| Formula | Space group | Method | Remark | Top optical phonon [cm-1] |
|---|---|---|---|---|
| ScInGaN3 | P3m1, no. 156 | PET-MAD-S 1.6 (machine-learned potential) | without LO-TO splitting | 649 |